Task: estimate the HSE06 on r2SCAN geometries (VASP) result for Ge-site Ti substitution at the I3 (T2) fault lying in the (0001) plane of Ge (space group P6$_3$/mmc) (charge state 0, relative to its bulk site) (remark: not checked against measurements).
Answer: E$_{site}$ at d = 1.2 Å from the fault center (hexagonal layer) 0.081 eV, E$_{seg}$ (cubic stacking, 2.1 Å from the fault midplane) 0.113 eV and E$_{site}$ at d = 5.3 Å from the fault center (hexagonal layer) 0.065 eV

Q: What does r2SCAN (VASP) give for P on Si's site at the intrinsic stacking fault on (111) in SiC (space group F-43m) (charge +1, relative to its site in the bulk on the polar fault's lower-energy side) (remark: not checked against measurements; uncertain by about 0.01 eV from the potential step across the fault)?
A: The segregation energy in a hexagonally stacked layer 0.3 Å from the fault centre towards the cation face is 0.160 eV, the site energy at 2.2 Å from the fault center toward the anion face (hexagonal stacking) is 0.261 eV, the E$_{seg}$ (cubic stacking, 2.8 Å from the fault midplane toward the cation face) is 0.023 eV, the site energy at 4.7 Å from the fault center toward the anion face (cubic stacking) is 0.247 eV and the site energy at 12.3 Å from the fault center toward the anion face (cubic stacking) is 0.244 eV.

Q: What does HSE06 on r2SCAN geometries (VASP) give for Sn on Ga's site at the antiphase boundary on (110) in GaAs (space group F-43m) (after sliding sideways from the ideal structure, charge +1, relative to its site in the bulk) (remark: not checked against measurements)?
A: The E$_{site}$ at d = 0.9 Å from the fault center (neighbors: 1 Ga, 3 As) is -0.274 eV and the site energy ΔE for 4-fold As coordination, 3.0 Å from the central plane of the planar defect is -0.001 eV.